Simulation summary

PBE+D3 gives triclinic ZnCd3Se4O12 in P-1 (remark: doubtful: it includes the strain energy of another functional's geometry) an energy of mixing from CdSeO3 and ZnSeO3 in the Pnma structure of 4.527 meV/atom.